At the r2SCAN+D3(BJ)-ATM+SOC level, KTlSSe in I2<sub>1</sub>2<sub>1</sub>2<sub>1</sub> (remark: doubtful: it includes the strain energy of another functional's geometry) shows a formation energy of -0.78 eV per atom.
According to r2SCAN, Ca<sub>3</sub>YLu<sub>2</sub>Ni<sub>6</sub> in Cmmm (using the Ca<sub>3</sub>YLu<sub>2</sub>Rh<sub>6</sub> cell parameters) has a lowest optical phonon at the zone centre (negative if imaginary) of 60.54 cm⁻¹.